First-principles data

m-hafnium oxide, lanthanum-on-hafnium substitution neighboring a copper interstitial defect, charge +2 by r2SCAN meta-GGA -> O QTAIM charge (single atom, 3.1 Å from the defect centre, lower-valued of 2 site types there) -1.36 e, Bader charge on a single O atom at 3.1 Å from the defect centre, the higher of 2 distinct values there -1.16 e, net Bader charge of one oxygen atom located 3.3 Å from the centre of the defect -1.29 e, net Bader charge of one oxygen atom located 3.4 Å from the centre of the defect -1.36 e, net Bader charge of one oxygen atom located 3.5 Å from the centre of the defect -1.34 e, net Bader charge of one oxygen atom located 3.6 Å from the centre of the defect -1.18 e
OH-terminated α-cristobalite SiO2(101) bearing 4.9 single Si–OH groups per square nanometer, O atom (in C4H10GaO3; bonded to H and O; donating an H bond to O) of the adsorbed product of the step O-GaEt2* + O3 → O-GaEt(CH2CH2-OOOH)* (earlier: GaEt3 binds at O-H and loses Et as C2H6), coverage 0.61 per nm² by r2SCAN on r2SCAN+rVV10 geometries (remark: the product may have lower forms) -> ground-state partial charge on O from Bader analysis -0.61 e